Q: What does ωB97M-V/SMD//B3LYP-D4 give for H3PO4-mediated Ga–N bond scission in the GaN model cluster GaF2(H2O)-NHGa(OH)2(H2O) in water (3 additional explicit waters, etchant concentration 1 mol/L, via initial coordination of the entering group to the metal) (remark: this method missed its lab check; the change with temperature is unreliable; the metal has fewer neighbors than in many solids, so may react far more easily than its film; the metal may hold too few waters; ωB97M-V's barriers on metals are below measured ones; forms with a further bridge, which can be much lower, were left out)?
A: The largest free energy barrier at 80 °C measured from the reactants or any preceding minimum is 70.8 kJ/mol, the log10 k (Eyring, per bond, k in s⁻¹, 80 °C, 1 M etchant) is 2.4, the largest free energy barrier at 160 °C measured from the reactants or any preceding minimum is 71.6 kJ/mol and the log10 k (Eyring, per bond, k in s⁻¹, 160 °C, 1 M etchant) is 4.3.

Q: What does HSE06 on r2SCAN geometries give for an O atom (bonded to 3 In at 2.04 to 2.13 Å) in amorphous oxide with a metal composition of In:Ga:Zn = 4:1:1 (quenched structure 7, no defects) (remark: such values missed their lab check; a learned potential made the glass)?
A: The nuclear quadrupole coupling constant C_Q of ¹⁷O is 5.28 MHz.

Task: estimate the PBEsol on HSE06 geometries result for H at an interstitial site neighboring Hf on the Y site in cubic Y2O3 (charge +1, spin 1/2, on the Y site with 6 O at a mean 2.28 Å, about C1 symmetry, nucleus: O with 4 Y at 2.27 to 2.33 Å and 1 H at 2.38 Å, 2.38 Å from the atom with the most spin) (remark: this charge is never the stable one).
Answer: isotropic ¹⁷O HFCC -16.8 MHz, ¹⁷O dipolar hyperfine coupling T (A∥ = a_iso + 2T) -15.7 MHz, eQV_zz/h at the ¹⁷O nucleus -1.36 MHz and Voronoi spin population of the atom 0.100 electrons

Task: estimate the r²SCAN result for an O atom (bonded to 3 In and 1 Ga; 2.69 Å from the defect) at an O vacancy with one H 2.2 Å away (charge -1; as H on metal; the missing O was bonded to 4 In; the metals nearest to the vacant site are In at 1.8 Å, In at 2.0 Å, In at 2.4 Å, In at 2.6 Å and In at 3.7 Å) in amorphous In-Ga-Zn oxide (In:Ga:Zn = 3:1:1) (remark: not checked against measurements; a learned potential made the glass; it may ionize in a larger cell; metals trap two of the electrons, and in HSE06 such forms are almost never as stable as charge +1; without the cell's charged background, about 0.2 eV higher per unit of positive charge; with the core hole its sign may differ).
Answer: initial-state O 1s binding energy relative to the average for oxygen in the defect-free film 0.61 eV and initial-state oxygen 1s core-electron binding energy minus that of the same atom without the defect 0.17 eV

Q: What does G0W0@ωB97X-D3(BJ)//ωB97X-D3(BJ) give for gaseous AlMe(OtBu) (name: (tert-butoxo)(methyl)aluminium) (remark: not checked against measurements)?
A: The binding energy of occupied level 7, counted from the highest, with levels of like energy grouped is 13.2 eV, the binding energy of occupied level 8, counted from the highest, with levels of like energy grouped is 13.5 eV, the binding energy of occupied level 9, counted from the highest, with levels of like energy grouped is 13.9 eV, the binding energy of occupied level 10, counted from the highest, with levels of like energy grouped is 14.1 eV, the binding energy of occupied level 11, counted from the highest, with levels of like energy grouped is 15.4 eV and the binding energy of occupied level 12, counted from the highest, with levels of like energy grouped is 16.1 eV.

Task: estimate the r²SCAN result for cubic ZrN (Fm-3m) ((111) equi-biaxial tensile straining with free Poisson relaxation perpendicular to the plane) (remark: past the first instability in r2SCAN).
Answer: ρv² of the softest acoustic branch as q → 0 (ε_biaxial = 12%) 45.9 GPa, ρv² of the softest acoustic branch as q → 0 (ε_biaxial = 14%) 25.9 GPa and ρv² of the softest acoustic branch as q → 0 (ε_biaxial = 16%) 8.1 GPa

Task: estimate the HSE06 result for an Al vacancy neighboring Ca on the Al site in alpha-Al2O3 (charge -3, spin 1/2, about C1 symmetry, nucleus: Ca with 6 O at 2.07 to 2.35 Å, part of the defect, 2.07 Å from the atom with the most spin).
Answer: C_Q(⁴³Ca) -4.01 MHz, quadrupolar asymmetry parameter η_Q 0.61, Voronoi spin population of the atom 0.016 electrons, s-orbital spin population in the atom's PAW sphere 0.005 electrons, l = 1 component of the spin population in the atom's PAW sphere 0.007 electrons and d-orbital spin population in the atom's PAW sphere 0.008 electrons

Q: What does RPBE on r2SCAN geometries give for the recoil ejection of SiF from the surface of β-Si3N4(0001) with F and NH coverages of 6.0 and 6.0 nm⁻² (kick 50° from the outward normal at a random open azimuth to the group SiF as a whole, which has 3 Si-N bonds to the surface and whose Si lies 1.28 Å below the highest atom, 1.50 nm² cell at 0 K) (remark: not checked against measurements)?
A: The ΔE for removal of neutral SiF to infinity (all atoms frozen) is 11.87 eV.

Task: estimate the LAK result for a V_O in a stack of (010) m-HfO2 between Mo(110) electrodes (in monoclinic HfO2, 9.2 Å from the outermost electrode layer at interface 1, site with 4 Hf nearest neighbours, areal density 9.4×10¹³ cm⁻²) (remark: one site in one model).
Answer: stable charge state for E_F at the electrode Fermi level 0.00 e and defect-induced gain in Bader electrons of the electrode 0.00

Task: estimate the HSE06 result for C at an interstitial site neighboring a substitutional Zn atom in diamond cubic Si (N↑ − N↓ equivalent to 0 μB at q = 0 and 1 μB at q = -1, higher-lying local minimum at q = 0) (remark: the same atoms are lower as another defect).
Answer: ΔQ (0/-1) 0.96 amu^½ Å and maximum displacement of any atom between the q = 0 and q = -1 geometries 0.12 Å

Task: estimate the HSE06 result for Si on Hf's site next to a vacancy of O in HfZrO4 (Pc) (polar orthorhombic phase, Hf and Zr in alternate (001) planes, charge +1, spin 1/2, on the O site with 2 Hf and 2 Zr at a mean 2.19 Å, about C1 symmetry, nucleus: Zr with 6 O at 2.06 to 2.27 Å, 3.4 Å from the atom with the most spin) (remark: not checked against measurements; this charge is never the stable one).
Answer: e²qQ/h (⁹¹Zr) 48.8 MHz and quadrupolar asymmetry parameter η_Q 0.84

Task: estimate the PBEsol (partly with r2SCAN force constants) + T-matrix and Boltzmann transport result for Pb on In's site in bixbyite In2O3 (Ia-3) (C2-symmetric In site, charge +1, no free-carrier scattering, 1e20 defects/cm³) (remark: the same calculation in r2SCAN missed its lab check on dopants that give free carriers).
Answer: lattice thermal conductivity κ_L at 300 K in the mass-only approximation for defect scattering 11.7 W m⁻¹ K⁻¹